Simulation summary

Within HSE, BaSiS3 (Pnma) is found to have a calculated least direct gap of 3.39 eV and a calculated band gap with spin-orbit coupling of 3.29 eV.

Within HSE, LaBiAl<sub>2</sub>O<sub>6</sub> (lanthanum bismuth aluminum oxide) (Pmc2<sub>1</sub>) is found to have a calculated least direct gap of 5.12 eV and a density of 7.56 g/cm³.